Computed values

Formula  Case  Method  Remark  Minimum adsorbate–substrate bond length d(Cl–Ru) [angstrom]  Largest Cl(adsorbate)–Ru(surface) bond distance [angstrom]  Vertical offset Δz from the highest non-H atom of the pre-adsorption surface [angstrom]
Ru(0001) surface with a 1/4 ML p(2×2) oxygen adlayer in hcp hollow sites  Cl atom (bonded to 3 Ru of the surface) of reacted WOCl4 (split into Cl3OW (on O and Ru) and Cl (on Ru)), adsorbate coverage of 0.99 per nm²  r²SCAN+rVV10  other products may be lower  2.46  2.51  0.8